compound, space group, method, result
Sr2TiPbO6, No. 123, PBEsol, calculated E_g^dir 0.748 eV
Nd7Fe4B9, No. 12, PBE, a-axis lattice constant 12.34 Å; length of lattice vector b 5.301 Å; unit-cell parameter c 12.11 Å; β (conventional cell) 114.8 deg